We ran r2SCAN+rVV10 on C11H13NO3S (space group P-1) and found that its nearest neighbours (C–H) is 1.08 Å, its nearest neighbours (C–O) is 1.22 Å, its nearest neighbours (C–C) is 1.38 Å, its nearest neighbours (C–N) is 1.38 Å and its nearest neighbours (O–S) is 1.44 Å.
When orthorhombic F8 Na2 Tl1 Y1 (space group Pmmm, #47) is calculated with r2SCAN shifted to the HSE06 gap, the refractive index at long wavelengths is 1.54, the electronic permittivity is 2.36, the refractive index at 589 nm is 1.55, the birefringence at long wavelengths is 0.021, the birefringence at 589 nm is 0.022 and the Abbe number is 49.
When Cs3Ca2At2Cl5 (space group I4/mmm) is calculated with r2SCAN+rVV10, the formation energy is -2.4 eV per atom.
We ran DFT-r2SCAN on trigonal In2 Mg3 Sc4 (space group P-3m1, #164) and found that its nearest neighbours (Mg–Mg) is 2.90 Å, its nearest neighbours (Sc–In) is 2.95 Å and its nearest neighbours (Sc–Mg) is 3.13 Å.
We ran DFT-r2SCAN on Sc4W2Ge3C3 (space group C2/c) and found that its mean Bader basin volume (Sc) is 10.2 Å³, its mean Bader basin volume (W) is 15.0 Å³, its mean Bader basin volume (Ge) is 22.8 Å³ and its mean Bader basin volume (C) is 13.3 Å³.
We ran r2SCAN+rVV10 on triclinic C16H20Mo6N6NiO22 (space group P-1, #2) and found that its electron mass within layers is 1.6 m_e, its electron density of states mass is 4.7 m_e, its effective density of conduction states at 300 K is 2.6e+20 per cm³, its distance to the next conduction band of its spin is 0.00 eV, its distance to the conduction bottom of the other spin is 0.01 eV and its hole mass is 9.8 m_e.
When orthorhombic Al1 Sn3 Ti2 (space group Amm2, #38) is calculated with DFT-r2SCAN, the mean interband ε2 from 800 to 2500 nm is 28.
We ran DFT-r2SCAN on Sm2ZrS5 (space group Pnma) and found that its mean Bader charge (Sm) is 1.95 e, its mean Bader charge (Zr) is 2.19 e and its mean Bader charge (S) is -1.22 e.